r2SCAN gives Sr3Pd4Al4 in Immm an average volume of strontium atoms by Bader partitioning of 18.0 Å³, an average volume of palladium atoms by Bader partitioning of 30.8 Å³ and an average volume of aluminum atoms by Bader partitioning of 13.6 Å³.
r2SCAN predicts that GaIrSr₃ in Pmmn, no. 59 has an average volume of strontium atoms by Bader partitioning of 23.6 Å³, an average volume of iridium atoms by Bader partitioning of 44.7 Å³ and an average volume of gallium atoms by Bader partitioning of 42.7 Å³.
r2SCAN predicts that Ga₂RhY₈ in C2/m, no. 12 has an average volume of yttrium atoms by Bader partitioning of 22.4 Å³, an average volume of rhodium atoms by Bader partitioning of 40.7 Å³ and an average volume of gallium atoms by Bader partitioning of 37.6 Å³.
r2SCAN gives Al₂Ca in P6₃/mmc, no. 194 an average volume of calcium atoms by Bader partitioning of 14.3 Å³ and an average volume of aluminum atoms by Bader partitioning of 26.8 Å³.